compound & space group & theory & enthalpy of formation [eV/atom] \\
\hline
RuPdAs & F-43m & DFT-r2SCAN & -0.23 \\